crystal, space group, system, theory, result
NaPrTiO4, Pmc21, -, DFT (r2SCAN), average volume per atom 13 A^3/atom
Lu2Hf2BS3, "R-3m, No. 166", treated as non-magnetic, DFT (PBE), enthalpy of formation -1.5 eV per atom